{"compound": "hexagonal NbSi2", "space_group": "P6222", "system": "solute Pd atoms, element-rich limits at μi = μi(pure element) or where a vacancy formation energy reaches zero, other compounds neglected", "method": "PBEsol on r2SCAN geometries", "remark": "the same calculation in r2SCAN missed its lab check; this route is in doubt", "equilibrium activation energy of diffusion by Nb vacancies, from its most stable site (Nb-rich) [eV]": 10.04, "equilibrium activation energy of diffusion by Nb vacancies, from its most stable site (Si-rich) [eV]": 6.47}
{"compound": "amorphous indium gallium zinc oxide with an atomic ratio of In:Ga:Zn = 2:1:1", "system": "Ga atom (bonded to 5 O; 3.85 Å from the defect) at interstitial H (charge -1; as H on metal; nearest metals In at 1.8 Å, In at 1.9 Å, Zn at 2.7 Å, Zn at 3.0 Å and In at 3.2 Å)", "method": "r2SCAN meta-GGA", "remark": "such values missed their lab check; a learned potential made the glass; usually not the lowest form at this charge", "quadrupole coupling C_Q of ⁷¹Ga [MHz]": 14.4, "field-gradient asymmetry η": 0.80}
{"compound": "hexafluorobutadiene adsorbed on bare θ-TaN(0001), ending in Ta", "system": "non-dissociative adsorption, θ = 1.12 nm⁻²", "method": "r2SCAN+rVV10", "remark": "the surface is metastable, as it has a lower form; at best metastable, as a reacted form is lower in r2SCAN+rVV10", "net Bader charge on the adsorbate [e]": -0.09, "work function change on adsorption [eV]": 0.10}
{"compound": "the reactant complex of the gas-phase abstraction Ru(EtCp)2 + F → Ru(cyclo[C(CHCH3)CHCHCHCH])(EtCp) + HF", "system": "doublet", "method": "ωB97X-D3(BJ)", "entropy at 298 K and 1 bar relative to the separated reactants [J/(mol K)]": -112.3, "Ru-F distance (additional bond between the two reactants) [Å]": 2.26, "Ru-F Mayer bond order (additional bond between the two reactants)": 0.43, "total Hirshfeld charge on the first reactant's atoms [e]": 0.40, "net spin population on the first reactant's atoms": 0.80}
{"compound": "orthorhombic TiSi2", "space_group": "Cmcm", "system": "Be diffusion via vacancies, Si-site substitution plus Si vacancy, a < c < b cell convention", "method": "optB86b-vdW on r2SCAN geometries", "remark": "not checked against measurements", "solute-vacancy binding energy (positive if they attract) [eV]": -0.19}
{"compound": "a bilayer of PtSSe (Se-Pt-S from the bottom) on ZrS2 in AbC BcA stacking", "system": "sites lettered from the bottom, anions in capitals, strained to a common lattice", "method": "optB86b-vdW", "remark": "not checked against measurements; sensitive to the choice of valence shells", "energy relative to AbC AbC stacking [meV per unit cell]": 24.85, "interlayer spacing between the facing atomic planes [Å]": 3.070}
{"compound": "surface-fluorinated monoclinic HfO2(-111) (F coverage: 18.3 atoms/nm²)", "system": "reaction Hf(C2H5)4* → Hf vacancy + Hf(C2H5)4(g) at a top Hf atom (originally bonded to 6 F; already out on the surface, 6.3 Å from its lattice site), on a reconstructed surface, cell area 1.31 nm²", "method": "HSE06-D3(BJ)//r2SCAN+rVV10", "remark": "not checked against measurements; includes a rearrangement of the surface; the surface has many rebuilt forms, and lower ones may exist; the surface is metastable, as it has a lower form", "desorption energy of the etch product [eV]": 2.08}
{"compound": "m-HfO2", "system": "O vacancy paired with a N dopant on an O site, O sites with 4 Hf ligands, mean bond length 2.20 Å, and 3 Hf ligands, mean bond length 2.08 Å, net spin moment 0 μB when the charge is +1 and 1 μB when it is 0", "method": "HSE06 hybrid DFT", "remark": "such barriers missed their lab check, and real ones can be far lower", "classical capture barrier from the configuration-coordinate curves (electron capture at charge +1) [eV]": 0.07, "Marcus capture barrier (electron capture at charge +1) [eV]": 0.05}
{"compound": "clean (111) surface of copper", "system": "C atom (bonded to 3 H and C; one of 4 alike) of intact adsorbed SiH2(NEt2)2, adsorption density 0.67 nm⁻²", "method": "PBEsol ΔSCF on r2SCAN+rVV10 geometries", "remark": "not checked against measurements; the hole is probably overscreened in this small cell; a charge-transfer final state, so the main line may lie higher", "core-level C 1s binding-energy shift (relative to C bonded to 3 H and C in gaseous SiH2(NEt2)2, after adding the adsorbate-free surface's work function) [eV]": 0.04}
{"compound": "wurtzite AlN with 8.33% Be and 8.33% Zr on the cation sublattice", "system": "0 GPa, one Al40Be4Zr4N48 quasirandom supercell, spatially uniform +P to −P switching through P6_3/mmc", "method": "DFT-LDA", "remark": "the same calculation in r2SCAN+rVV10 missed its lab check; real films switch at far lower fields", "intrinsic coercive field from the path's steepest slope (forward) [MV/cm]": 18.3, "intrinsic coercive field from the path's steepest slope (backward) [MV/cm]": 19.4}
{"compound": "anatase TiO2", "space_group": "I41/amd", "system": "Al on Ti's site next to interstitial H, charge +1, spin 1/2, about Cs symmetry, nucleus: O with 3 Ti at 1.92 to 1.99 Å, 2.73 Å from the atom with the most spin, mean of 2 alike", "method": "r2SCAN on HSE06 geometries", "remark": "a lower, rearranged state exists", "quadrupole coupling eQVzz/h of ¹⁷O [MHz]": -0.99, "net spin on the atom (in its Voronoi cell) [electrons]": 0.044}
{"compound": "solid Cr(C12H13)2 (C12H13 has SMILES Cc1cc2c(C)ccc(C)[c-]2c1)", "system": "molecular crystal, space group P21/c, 6 formula units per primitive cell", "method": "r2SCAN+rVV10//rev-vdW-DF2", "remark": "the same calculation in rev-vdW-DF2 missed its lab check on differences between like compounds", "static sublimation energy (no vibrations) [kJ/mol]": 133.5, "sublimation enthalpy at 298 K (estimated as the static energy minus 2RT) [kJ/mol]": 128.6}
{"compound": "amorphous indium gallium zinc oxide with an atomic ratio of In:Ga:Zn = 2:3:1", "system": "O atom (bonded to 2 Ga and 1 Zn at 1.84 to 2.03 Å), non-defective cell, melt-quench realization 5", "method": "LAK on r2SCAN geometries", "remark": "such values missed their lab check; a learned potential made the glass", "quadrupole coupling C_Q of ¹⁷O [MHz]": 6.02}
{"compound": "gas-phase formation of SnHCl3 and GeH3Cl from SnCl4 and GeH4 via ligand exchange", "method": "PBE0-D3(BJ)//ωB97X-D3(BJ)", "remark": "not checked against measurements", "reaction enthalpy at 298 K [kJ/mol]": 2.5}
{"compound": "MgO", "space_group": "Fm-3m", "system": "Sc on Mg's site next to Ti on Mg's site, charge +1, spin 1, about C2v symmetry, nucleus: O with 5 Mg at 2.08 to 2.12 Å and 1 Ti at 2.16 Å, 2.16 Å from the atom with the most spin, mean of 2 alike", "method": "r2SCAN on HSE06 geometries", "remark": "the sign means little, as η is near 1", "quadrupole coupling eQVzz/h of ¹⁷O [MHz]": 0.36}
{"compound": "aqueous conversion of [B(H3SiO4)2(OH)] (trigonal planar, singlet, ligand bound by 2 O, protonated at O ×6) to [B(H3SiO4)2(OH)(H2O)] (tetrahedral, singlet, ligand bound by 2 O, protonated at O ×6)", "system": "balanced by liquid water; ligand, in any protonation state: silicate", "method": "ωB97M-V/SMD//B3LYP-D4 with no outer waters", "remark": "not checked against measurements", "standard Gibbs energy change at 25 °C [kJ/mol]": 24.7}
{"compound": "rhombohedral InSe", "system": "Ni in an interstitial position", "method": "HSE06 hybrid DFT", "remark": "a lower state may be missing; this method missed its lab check on levels", "zero phonon line (hole capture at charge 0) [eV]": 0.70, "relaxation energy (hole capture at charge 0) [eV]": 0.24, "mean phonon energy (hole capture at charge 0) [meV]": 21, "lower bound on the Huang Rhys factor (hole capture at charge 0)": 11.6, "classical barrier to nonradiative capture (hole capture at charge 0) [eV]": 0.21, "emission peak if radiative (hole capture at charge 0) [eV]": 0.45}
{"compound": "wurtzite AlN", "space_group": "P63mc", "system": "Be on Al's site next to Si on Al's site, charge +1, Cs symmetry, atom: the defect's Si, with 4 N as neighbours", "method": "r2SCAN meta-GGA", "single-atom (Einstein) wavenumber (stiffest axis, with all other atoms held) [cm-1]": 552, "single-atom (Einstein) wavenumber (middle axis, with all other atoms held) [cm-1]": 549, "single-atom (Einstein) wavenumber (softest axis, with all other atoms held) [cm-1]": 543}
{"compound": "cubic InAs", "space_group": "F-43m", "system": "strained along the (110) plane normal, no lateral cell relaxation", "method": "r2SCAN meta-GGA", "lowest phonon frequency (over a small supercell's wavevectors without the translations, negative if imaginary, at 21% tensile strain) [THz]": 0.65}
{"compound": "β-Si3N4(0001) with 6.0 NH2 and 6.0 NH per nm²", "system": "band of the N-H stretch of hydrogen-bonded NH2 bonded to Hf and Si (one mode per cell) at the reacting site after the step N-H* + HfBr4 → N-HfBr3* + HBr, 1.5 nm² cell", "method": "r2SCAN+rVV10", "remark": "such values missed their lab check in r2SCAN+rVV10; the product may have lower forms", "harmonic wavenumber [cm-1]": 3231, "harmonic wavenumber with D in place of H [cm-1]": 2347}
{"compound": "fluorine-assisted abstraction CH3OH* + F* → CH3O* + HF* on Ru(0001) precovered with 11.8 F per nm²", "system": "slab area 1.02 × 10⁻¹⁴ cm² per cell", "method": "harmonic transition-state theory on RPBE//rev-vdW-DF2", "remark": "an adsorbed state may be short-lived; only an estimate, as no saddle converged", "log10 of the backward rate constant in s⁻¹ (300 °C, per site at unit coverages)": 3.1}
{"compound": "reaction Al(CH3CH(CH2)CH3)2(Me-amd)* → Al(CH3CH(CH2)CH3)(Me-amd)* + CH3CH(CH2)CH3* on Al-terminated NiAl(100)", "system": "Me-amd: N,N'-dimethylacetamidinate", "method": "optB88-vdW//rev-vdW-DF2", "remark": "the same calculation in rev-vdW-DF2 missed its lab check; the saddle is mainly another motion than the bond's breaking", "activation barrier from the adsorbed reactant [eV]": 0.12, "energy of the transition state relative to the gas-phase reactant [eV]": -3.11}
{"compound": "amorphous Ga-Zn oxide (Ga:Zn = 5:1)", "system": "O atom (bonded to 3 Ga and 1 Zn at 1.92 to 2.25 Å), defect-free, quenched sample 4", "method": "LAK on r2SCAN geometries", "remark": "such values missed their lab check; a learned potential made the glass", "quadrupole coupling C_Q of ¹⁷O [MHz]": -2.51}
{"compound": "bilayer of H-WSTe (S-W-Te from the bottom) on H-WSTe (Te-W-S from the bottom) midway between AbA BcB and AbA CaC stacking", "system": "stacking listed bottom to top, anions in uppercase", "method": "optB86b-vdW", "remark": "not checked against measurements; sensitive to the choice of valence shells", "energy relative to AbA BcB stacking [meV per unit cell]": 17.84, "interlayer spacing between the facing atomic planes [Å]": 3.080}